Crystal  Space group  System  Method  Calculated E_g^dir [eV]
Ca2HgO3  R-3m, #166  -  HSE06 hybrid DFT  3.929
BaSr2CaSe4  P2/m  -3% uniaxial strain along [100]  DD-RSH-CAM  3.467
BaHSBr  P6_3mc, #186  -  DD-r²SCANH  6.467
FrYTe2  P6_3/mmc, #194  -  DFT-LDA  1.517